compound, symmetry, case, functional, remark, work function φ [eV]
La3Co, Pnma, "(100) surface, 3.5 Å film", PBEsol, -, 2.8
La3Ni2Si3, Cmcm, "(110) surface, 7.6 Å film", HSE06, -, 3.1
(101) Ru2CoAl2 surface, "I4/mmm, #139", 9.0 Å film, PBEsol, -, 4.4
(110) Cr2CoGe surface, "F-43m, #216", 6.0 Å film, PBEsol, doubtful, 4.7
(110) NbW2Mo surface, "Fm-3m, #225", 4.5 Å film, HSEsol+SOC, -, 4.6
(010) Y3GaSe2 surface, "Immm, #71", 8.6 Å film, PBEsol, -, 3.5
(110) MoRuAl surface, "I4mm, #107", 6.2 Å film, HSE12s, -, 4.5
ordered GaP0.5As0.5, -, "(0001) surface slab, about 13 Å thick, with In for the outermost Ga", rMGGAC, "doubtful: the run may have ended in a false, metastable or unconverged electronic or spin state", 4.7
(110) RuCo2Al surface, "Fm-3m, #225", 4.1 Å film, PBEsol+SOC, -, 4.9
(10-10) Mg2Ag3In surface, "P-3m1, #164", 16.2 Å film, rVV10, -, 3.9
(110) MgNb2Rh3 surface, "P4/mmm, #123", 6.2 Å film, HISS, -, 4.5
(11-20) BaCaIrGa surface, "R3m, #160", 4.3 Å film, HSE06, -, 2.5
(110) YTi2Co3 surface, "P4/mmm, #123", 10.5 Å film, PBEsol, -, 3.7
(0001) Ni3Ge2 surface, "R-3m, #166", 12.2 Å film, LDA, -, 4.7
ScNiAl2, -, "(001) surface slab, about 13 Å thick, with Sn for the outermost Al", r2SCAN, -, 4.6
(0001) Mg2In7 surface, "P-31m, #162", 7.3 Å film, HSE06, "doubtful: the k-mesh, or the interpolation on it, may be too coarse", 4.2
(100) Pt2AgZn2 surface, "P4/mbm, #127", 7.3 Å film, r2SCAN, "doubtful: the k-mesh, or the interpolation on it, may be too coarse", 4.7
Ti3Nb2Al2, R-3m, "(10-11) surface, 7.6 Å film", PBEsol, -, 3.6
(110) MgRuNiGa surface, "F-43m, #216", 8.4 Å film, PBEsol, -, 4.2
(100) PdIn2 surface, "I4/mcm, #140", 6.5 Å film, PBEsol, -, 4.1
(001) iron chromium sulfide surface, "C2/m, #12", 10.2 Å film, HSEsol, doubtful: this k-mesh is coarse for a metal, 5.2
PtAuCuIn, I-4m2, "(100) surface, 8.0 Å film", PBEsol, -, 4.6
(010) Pd8AuIn2 surface, "Immm, #71", 10.6 Å film, r2SCAN+SOC, -, 4.9
(100) Nb2CuSi2 surface, "Immm, #71", 5.5 Å film, PBEsol, -, 4.5